| crystal | space group | system | theory | remark | electronic density of states near the Fermi level (within about 0.4 eV) [states/eV per atom] |
|---|---|---|---|---|---|
| W3ReSe8 | P-6m2 | at 3 GPa | LDA | doubtful: the average over energy may be far from the value at the Fermi level itself, and can even change the other way | 0.237 |